DFT results

1. delta-Pd2Al3, Pb_Pd, 8.33% Pb-doped: GGA-PBEsol DOS near EF (about ±0.4 eV) 0.213 states/eV per atom
2. Pt4S2Se3Te3 (Cm): r2SCAN+D3(BJ) DOS near EF (about ±0.4 eV) 0.307 states/eV per atom
3. niobium rhodium silicide (NbRhSi) (No. 62), Pt_Rh, 1 in every 8 substituted: GAM DOS near EF (about ±0.4 eV) 0.435 states/eV per atom
4. Ba2RhCu2 (R-3m), Zn substituting for Cu, 1 in 14: HSE12 DOS near EF (about ±0.4 eV) 0.551 states/eV per atom
5. Ag3Cu (P63/mmc), (10-10) surface, 9.7 Å film: SG4 DOS near EF (about ±0.2 eV) 0.279 states/eV per atom
6. intermetallic Ta2WMn (110) (No. 225), 4.4 Å thick film: GGA-PBEsol vacuum work function 4.57 eV
7. cubic CaSiO3 perovskite (Pm-3m), Na substituting for Ca, 1 in 8: r²SCAN a 3.566 Å, mean distance between the dopant and its 12 nearest neighbours 2.544 Å, change in average atomic volume -0.447 %
8. β-MoNi4 (101), 8.9 Å thick film: BEEF-vdW DOS near EF (about ±0.2 eV) 1.055 states/eV per atom
9. Cu2CdSiS3Se (010) (No. 8), 7.7 Å thick film: GGA-PBEsol surface energy γ 0.58 J/m^2
10. calcium thallium bromide (CaTlBr3), In_Ca in a sheet, 1 in every 6 substituted: HSE ΔE_sub 4.63 eV
11. PtPd3Ga4 (R3), neutral Pd vacancy, 32-atom cell, from the pure elements: GGA-PBEsol E_f 1.67 eV
12. gadolinium nickel arsenide (GdNi4As2) (No. 136), (100) facet, 7.2 Å thick film: SevenNet-l3i5 (machine-learned potential) surface energy γ 1.28 J/m^2
13. ordered GaP0.5Sb0.5 (010) (No. 8), 6.1 Å thick film: GGA-PBEsol VBM depth below vacuum 4.99 eV
14. Sc6GeTe5 (C2/m): PET-MAD-S 1.6 (machine-learned potential) atomic volume 24.8 Å3/atom
15. intermetallic ScAu (110) (No. 221), 14.2 Å thick film: GGA-PBEsol vacuum work function 3.71 eV
16. strontium nickel silicide (SrNi2Si) (No. 59): GGA-PBEsol bulk modulus B 77 GPa
17. SrCuSF (P4/nmm), As substituting for S, 1 in 8: r²SCAN ΔE_sub 1.71 eV
18. intermetallic Ti3MoPt (No. 63): PET-MAD-S 1.6 (machine-learned potential) atomic volume 15.8 Å3/atom
19. rutile SnO2 (101) (No. 136), 8.0 Å thick film: SCAN VBM depth below vacuum 7.45 eV [lab value: SnO2 (P42/mnm): ionisation energy 8.6 eV]
20. MgSc2Ni (P4/mmm): PBEsol+DMFT largest long-lived d-shell local moment in the paramagnetic state 0.080 μ_B, maximum instantaneous local moment of a d shell 1.025 μ_B, quasiparticle mass enhancement factor m*/mb 1.097
21. calcium palladium gallium germanide (Ca3Pd2Ga3Ge) (No. 189): PET-OMAD-S (machine-learned potential) bulk modulus B 62 GPa
22. intermetallic Nb2W2Mo3 (001) (No. 12), 14.1 Å thick film: r²SCAN average nearest-neighbor distance 2.662 Å, film thickness measured between the outermost atomic centers 12.84 Å, separation of the closest pair of atoms 2.515 Å
23. ordered HfSe1.4Te0.6 (No. 156), Nb_Hf (site 5 of 5), 1 in every 15 substituted: rVV10 a 3.825 Å, c 32.05 Å, mean distance between the dopant and its 6 nearest neighbours 2.770 Å, change in average atomic volume -0.994 %
24. uranium molybdenum carbide (UMoC2) (No. 62), (001) facet, 16.5 Å thick film: PET-OMat-S (machine-learned potential) surface energy γ 2.70 J/m^2
25. intermetallic Nb2MnIr3 (No. 10): HISS magnetic moment per atom 0.37 μB per atom
26. Ti6AuGa5 (Immm): GGA-PBEsol atomic volume 15.3 Å3/atom
27. CaMgHg2Zn3S7 (Cm): MACE-MPA-0 (machine-learned potential) heat of formation -0.83 eV/atom
28. gadolinium palladium antimonide (GdPdSb) (No. 186), (10-10) facet, 15.8 Å thick film: GGA-PBEsol vacuum work function 4.44 eV
29. potassium thallium oxide (KTlO2) (No. 166), (11-20) facet, 8.6 Å thick film: HSE calculated minimum vertical band gap 2.680 eV
30. francium potassium chloride (FrKCl2) (No. 166), (11-20) facet, 4.7 Å thick film: PET-MAD-S 1.6+D3(BJ) (machine-learned potential) surface energy γ 0.22 J/m^2
31. L12 UAl3, H_i (q = 0), 32-atom supercell: r²SCAN DOS near EF (about ±0.4 eV) 0.602 states/eV per atom, total spin magnetic moment of the cell 0.000 μ_B, highest spin magnetic moment among all atomic sites 2.423 μ_B
32. Y3RuAl3Sn2 (P-62m), (10-10) surface, 18.6 Å film: r²SCAN vacuum work function 3.35 eV